Simulation summary

Crystal  Symmetry  Case  Theory  Remark  Result
aqueous conversion of [Cu(NO3)(OH)(H2O)4] (octahedral, doublet, ligand bound by 1 O) to [Cu(NO3)(OH)(H2O)3] (square pyramidal, doublet, ligand bound by 1 O)  -  balanced by liquid water; ligand, in any protonation state: nitrate  ωB97M-V/SMD//B3LYP-D4 with no outer waters  not checked against measurements  standard Gibbs energy change at 25 °C -10.6 kJ/mol
4H-SiC (space group P6₃mc) in which V replaces 6.25% of the Si atoms (3.0×10²¹ cm⁻³)  -  periodic array of neutral dopants, site beside 4 C (quasi-cubic), at the undoped r2SCAN lattice, no spin-orbit coupling  HSE06 on r2SCAN geometries  not checked against measurements  computed mean energy of the lowest majority-spin impurity band in the gap (above the valence band edge) 1.52 eV; computed bottom of the lowest majority-spin impurity band in the gap (above the valence band edge) 1.43 eV; computed top of the lowest majority-spin impurity band in the gap (above the valence band edge) 1.63 eV; filling of the lowest majority-spin impurity band in the gap 89 %; share on V of the lowest majority-spin impurity band in the gap 83 %; share on V's neighbors of the lowest majority-spin impurity band in the gap 4 %
low quartz (silica)  -  Bi substituting for Si, charge 0, spin 1/2, about C1 symmetry, nucleus: O with 1 Si at 1.60 Å and 1 Bi at 2.02 Å, 3.15 Å from the atom with the most spin  HSE06  -  net p spin on the atom (in its PAW sphere) 0.053 electrons
germanium (Ge)  -  Y at a substitutional site, at the measured lattice, charge 0, spin 1/2, about C3v symmetry, nucleus: Ge with 4 Ge at 2.45 to 2.48 Å, 4.35 Å from the atom with the most spin, mean of 3 alike  DD-PBE0 on HSE06 geometries  this charge is never the stable one; probably depends on the cell's size; sensitive to the k-mesh  net spin on the atom (in its Voronoi cell) 0.025 electrons
amorphous In-Ga oxide (In:Ga = 1:2)  -  In atom (bonded to 5 O; to 6 O without the defect; 3.08 Å from the defect) at an O vacancy holding one H (charge +1; as H on metal; the missing O was bonded to 3 Ga; nearest metals Ga at 1.9 Å, Ga at 1.9 Å, Ga at 2.6 Å, In at 3.2 Å and Ga at 3.3 Å)  LAK on r2SCAN geometries  such values missed their lab check, which had only other elements; a learned potential made the glass  quadrupole coupling C_Q of ¹¹⁵In -384 MHz
OsAl  Pm-3m, No. 221  Pd diffusion via vacancies, on Os's site, paired with a vacancy of Os  r2SCAN  not checked against measurements  solute-vacancy binding energy (positive if they attract) 0.22 eV
amorphous In-Ga-Zn oxide (In:Ga:Zn = 1:3:6)  -  In atom (bonded to 5 O and 1 H; to 6 O without the defect; 1.94 Å from the defect) at an O vacancy holding one H (charge -1; as H on metal; the missing O was bonded to 1 In, 1 Ga and 2 Zn; nearest metals Zn at 1.6 Å, Zn at 1.8 Å, Ga at 2.2 Å, In at 2.3 Å and Zn at 2.6 Å)  HSE06 on r2SCAN geometries  such values missed their lab check, which had only other elements; a learned potential made the glass; it may ionize in a larger cell; metals trap two of the electrons, and in HSE06 such forms are almost never as stable as charge +1  quadrupole coupling C_Q of ¹¹⁵In 289 MHz
monoclinic hafnium oxide  P21/c, No. 14  N substituting for O, threefold O site, charge +4, 1 unpaired electron, N relaxed off the site, like an interstitial beside a vacancy, no free-carrier scattering, 1e20 defects/cm³  r2SCAN + T-matrix and Boltzmann transport  this method missed its lab check on dopants that give free carriers; the defect's scattering is probably a little low; leaves out scattering by the defect's spin or reorientation; the host's anharmonic force constants fit less well than usual  mean phonon-defect scattering rate (1.5 THz) 10 ns⁻¹; mean phonon-defect scattering rate (2 THz) 34 ns⁻¹; mean phonon-defect scattering rate (3 THz) 98 ns⁻¹; mean phonon-defect scattering rate (4 THz) 130 ns⁻¹; mean phonon-defect scattering rate (6 THz) 170 ns⁻¹; mean phonon-defect scattering rate (8 THz) 180 ns⁻¹